First-principles data

| compound | symmetry | functional | result |
|---|---|---|---|
| Hf4C2AsP | P-6m2 | r²SCAN | Bader volume averaged over Hf sites 12.4 Å3; Bader volume averaged over C sites 15.1 Å3; Bader volume averaged over As sites 22.9 Å3; Bader volume averaged over P sites 21.5 Å3 |
| CsLiUTe3 | Cmcm | r²SCAN+rVV10 | Bader volume averaged over Cs sites 39.3 Å3; Bader volume averaged over Li sites 3.8 Å3; Bader volume averaged over U sites 23.2 Å3; Bader volume averaged over Te sites 50.0 Å3 |
| rubidium scandium sulfide RbScS2 | R-3m, #166 | r²SCAN | Bader volume averaged over Rb sites 26.0 Å3; Bader volume averaged over Sc sites 10.4 Å3; Bader volume averaged over S sites 30.5 Å3 |
| CaMnN3 | Cmcm | r²SCAN | Bader volume averaged over Ca sites 13.1 Å3; Bader volume averaged over Mn sites 9.5 Å3; Bader volume averaged over N sites 13.5 Å3 |
| ScVCo | Imma | r²SCAN | Bader volume averaged over Sc sites 11.0 Å3; Bader volume averaged over V sites 14.5 Å3; Bader volume averaged over Co sites 18.7 Å3 |
| Fe2Pt8Au | C2/m | r²SCAN | Bader volume averaged over Fe sites 9.4 Å3; Bader volume averaged over Pt sites 16.4 Å3; Bader volume averaged over Au sites 16.1 Å3 |
| kesterite-type Cu2ZnSnSe4 | - | r²SCAN | Bader volume averaged over Cu sites 15.4 Å3; Bader volume averaged over Zn sites 14.8 Å3; Bader volume averaged over Sn sites 21.8 Å3; Bader volume averaged over Se sites 29.4 Å3 |
| sodium indium rhodium oxide Na3In2RhO6 | C2/m, #12 | r²SCAN | Bader volume averaged over Na sites 7.8 Å3; Bader volume averaged over In sites 11.8 Å3; Bader volume averaged over Rh sites 12.4 Å3; Bader volume averaged over O sites 13.7 Å3 |
| Sc6Bi2Sb3Te | C2/m, #12 | r²SCAN+rVV10 | Bader volume averaged over Sc sites 12.4 Å3; Bader volume averaged over Bi sites 39.8 Å3; Bader volume averaged over Sb sites 38.6 Å3; Bader volume averaged over Te sites 38.5 Å3 |
| TiTaNi6 intermetallic | P-6m2, #187 | r²SCAN | Bader volume averaged over Ti sites 9.0 Å3; Bader volume averaged over Ta sites 12.4 Å3; Bader volume averaged over Ni sites 12.0 Å3 |
| YFeNi intermetallic | Imma, #74 | r²SCAN | Bader volume averaged over Y sites 14.9 Å3; Bader volume averaged over Fe sites 16.1 Å3; Bader volume averaged over Ni sites 17.2 Å3 |
| nickel aluminum silicide Ni2AlSi | P6_3/mmc, #194 | r²SCAN | Bader volume averaged over Ni sites 14.7 Å3; Bader volume averaged over Al sites 5.7 Å3; Bader volume averaged over Si sites 12.8 Å3 |
| C4H7Cl3O | P2_1/c, #14 | r²SCAN+rVV10 | Bader volume averaged over C sites 8.7 Å3; Bader volume averaged over H sites 6.5 Å3; Bader volume averaged over O sites 17.9 Å3; Bader volume averaged over Cl sites 28.5 Å3 |
| SrMgAg2 | P63/mmc | r²SCAN | Bader volume averaged over Sr sites 22.4 Å3; Bader volume averaged over Mg sites 10.4 Å3; Bader volume averaged over Ag sites 35.8 Å3 |
| palladium chromium telluride Pd2CrTe6 | C2/m, #12 | r²SCAN+rVV10 | Bader volume averaged over Pd sites 17.6 Å3; Bader volume averaged over Cr sites 12.0 Å3; Bader volume averaged over Te sites 32.4 Å3 |
| potassium thallium aluminum fluoride K2TlAl3F12 | R-3m, #166 | r²SCAN | Bader volume averaged over K sites 22.8 Å3; Bader volume averaged over Tl sites 25.4 Å3; Bader volume averaged over Al sites 3.0 Å3; Bader volume averaged over F sites 14.7 Å3 |
| Ba5Sr5Ca2 intermetallic | C2/m, #12 | r²SCAN | Bader volume averaged over Ba sites 54.0 Å3; Bader volume averaged over Sr sites 54.4 Å3; Bader volume averaged over Ca sites 74.2 Å3 |
| Rb4HgS3 | Cc | r²SCAN+rVV10 | Bader volume averaged over Rb sites 29.1 Å3; Bader volume averaged over Hg sites 26.5 Å3; Bader volume averaged over S sites 40.3 Å3 |
| La2PdAu | P21/m | r²SCAN | Bader volume averaged over La sites 23.6 Å3; Bader volume averaged over Pd sites 28.5 Å3; Bader volume averaged over Au sites 31.1 Å3 |
| BaRuO5 | R-3c | r²SCAN | Bader volume averaged over Ba sites 23.7 Å3; Bader volume averaged over Ru sites 10.0 Å3; Bader volume averaged over O sites 15.9 Å3 |
| C8H5F3N2O | P-1, #2 | r²SCAN+rVV10 | Bader volume averaged over C sites 8.4 Å3; Bader volume averaged over H sites 5.4 Å3; Bader volume averaged over O sites 16.8 Å3; Bader volume averaged over N sites 16.9 Å3; Bader volume averaged over F sites 14.1 Å3 |
| Fe2IrPd intermetallic | Pmmm, #47 | r²SCAN | Bader volume averaged over Fe sites 10.1 Å3; Bader volume averaged over Ir sites 17.7 Å3; Bader volume averaged over Pd sites 16.3 Å3 |
| potassium protactinium niobium oxide KPaNb2O8 | P-3m1, #164 | r²SCAN | Bader volume averaged over K sites 20.6 Å3; Bader volume averaged over Pa sites 16.0 Å3; Bader volume averaged over Nb sites 12.2 Å3; Bader volume averaged over O sites 20.0 Å3 |
| PbHf3O8 | P2 | r²SCAN | Bader volume averaged over Pb sites 13.4 Å3; Bader volume averaged over Hf sites 10.1 Å3; Bader volume averaged over O sites 13.4 Å3 |
| CdAsCl | P21/m | r²SCAN+rVV10 | Bader volume averaged over Cd sites 20.9 Å3; Bader volume averaged over As sites 26.5 Å3; Bader volume averaged over Cl sites 26.3 Å3 |
| calcium rhodium silicide CaRh2Si2 | I4/mmm, #139 | r²SCAN | Bader volume averaged over Ca sites 12.8 Å3; Bader volume averaged over Rh sites 19.9 Å3; Bader volume averaged over Si sites 15.2 Å3 |
| LaNi2Ga2 intermetallic | P4/nmm, #129 | r²SCAN | Bader volume averaged over La sites 21.1 Å3; Bader volume averaged over Ni sites 16.1 Å3; Bader volume averaged over Ga sites 16.6 Å3 |
| Zr3Ni2Zn3 intermetallic | P-62m, #189 | r²SCAN | Bader volume averaged over Zr sites 14.7 Å3; Bader volume averaged over Ni sites 17.1 Å3; Bader volume averaged over Zn sites 18.5 Å3 |
| CoNiRh intermetallic | P2_1/m, #11 | r²SCAN | Bader volume averaged over Co sites 10.7 Å3; Bader volume averaged over Ni sites 10.8 Å3; Bader volume averaged over Rh sites 14.4 Å3 |
| thallium lead indium iodide Tl2PbIn2I6 | C2/m, #12 | r²SCAN+rVV10 | Bader volume averaged over Tl sites 33.3 Å3; Bader volume averaged over Pb sites 27.1 Å3; Bader volume averaged over In sites 32.1 Å3; Bader volume averaged over I sites 50.8 Å3 |
| Ni5RhPt6 intermetallic | Immm, #71 | r²SCAN | Bader volume averaged over Ni sites 9.9 Å3; Bader volume averaged over Rh sites 13.6 Å3; Bader volume averaged over Pt sites 16.3 Å3 |
| Cu2MgV2O8 | C2/m | r²SCAN+U | Bader volume averaged over Cu sites 9.5 Å3; Bader volume averaged over Mg sites 4.7 Å3; Bader volume averaged over V sites 7.4 Å3; Bader volume averaged over O sites 13.4 Å3 |